DFT results

Q: What does DFT-PBE give for PbIn4Te3 in I4/mcm?
A: The formation enthalpy is -0.24 eV atom⁻¹.

Q: What does DFT-r2SCAN give for CsTl4F5 in P-1, No. 2?
A: The magnetization M is 0.00 μ_B/atom.

Q: What does DFT-r2SCAN give for Li2Dy2O(PO4)2 in I-42m, No. 121 (remark: 4f levels left out)?
A: The calculated minimum direct band gap is 5.32 eV.

Q: What does DFT-PBE give for V2Rh4GeAs in P4/mmm, No. 123?
A: The formation enthalpy is -0.41 eV atom⁻¹.